{"formula": "fluorinated m-HfO2(-111) at a coverage of 18.3 F atoms nm⁻²", "case": "surface Hf atom (bonded to 3 O, 4 F and H; 2.2 Å below the adsorbate-free surface's top heavy atom) beside intact adsorbed ZnEt2, coverage 0.76 per nm²", "xc": "r²SCAN ΔSCF on r²SCAN+rVV10 geometries", "remark": "its lab check passed, but had no case like this; the surface is metastable, as it has a lower form; its calibration, in a metal, may not carry over; a bond of the surface opens; less sure, as electrons probably drifted into a level that the hole pulls down; less sure for a transition metal in a compound", "core-level Hf 4f7/2 binding energy (from the vacuum level of the adsorbate-free surface, calibrated to one measured line) [eV]": 24.45}